Ta substituted for Al at the (211) twin boundary of the θ phase CuAl2, 2.71 solute atoms per nm² by r2SCAN (remark: may include another fault beside the boundary; the solute changed the boundary's structure) → d_min(Ta-Cu) 2.67 Å, d_min(Ta-Al) 2.70 Å, Q_Bader of solute Ta 0.44 e, grain boundary expansion relative to the clean boundary, measured along the boundary normal 0.01 Å